Simulation summary

1. W2PtPd3, (110) film, about 9 Å thick (on the ordered crystal's own axes): DFT (PBEsol) theoretical Eg 0.00 eV
2. CdHgSTe (P3m1, trigonal), neutral Cd antisite on the Te site (site 3 of 3), 36-atom simulation cell, with respect to the elemental phases: SevenNet-0 (machine-learned potential) E_f 1.19 eV
3. Cs2RbGaF6 (Fm-3m), neutral Rb vacancy, 40-atom cell: BEEF-vdW theoretical widest gap in the density of states around EF 6.596 eV, theoretical E_LUMO − E_HOMO 0.000 eV
4. Ga5NPAs3 (010) (Cm, monoclinic), film 3.8 angstroms in thickness: SG4 ionization energy 5.42 eV
5. skutterudite PrRu4As12: PBEsol+SOC density of states N(E) averaged over approximately EF ± 0.4 eV 0.680 states/eV per atom, largest atomic spin magnetic moment 1.826 μ_B, largest single-atom μ_orb (magnitude) 1.543 μ_B
6. Ag2TeS2Se (Cc, monoclinic), neutral S antisite on the Se site, 48 atoms/cell: DFT (r2SCAN) theoretical widest gap in the density of states around EF 1.522 eV, theoretical E_LUMO − E_HOMO 1.522 eV
7. Zr2B (C2/m): DFT (PBEsol) formation energy -0.48 eV per atom
8. RuAlGa (Fdd2, orthorhombic): PET-OMat-S+D3(BJ) (machine-learned potential) B0 175 GPa
9. Cu2SiSeTe2 (010) (Cmc2_1, orthorhombic), film 10.5 angstroms in thickness: BEEF-vdW CBM depth below vacuum 4.84 eV
10. LaYBC2 (I4mm), (100) surface, 5.6 Å film: DFT (PBEsol) (remark: doubtful: the cell's symmetry or starting geometry may have kept it from a lower structure) vacuum work function 3.64 eV
11. Sc6Sb2As3Te (C2/m, monoclinic), neutral Te antisite on the As site (site 1 of 2), 36 atoms/cell: vdW-DF2 density of states N(E) averaged over approximately EF ± 0.4 eV 0.364 states/eV per atom
12. WTi2Si2C5 (R3m, rhombohedral): DFT (r2SCAN) lattice parameter a 3.178 angstrom, cell length c 40.96 angstrom